HSE06 on r2SCAN geometries run on amorphous GaZnO_x (Ga/Zn = 5/1), Ga atom (bonded to 4 O; 3.76 Å from the defect) at interstitial H (charge +1; as a hydroxyl; nearest metals Ga at 2.5 Å, Ga at 2.5 Å, Ga at 2.8 Å, Zn at 3.1 Å and Zn at 3.3 Å) (remark: such values missed their lab check; a learned potential made the glass) finished: quadrupole coupling C_Q of ⁷¹Ga = 9.9 MHz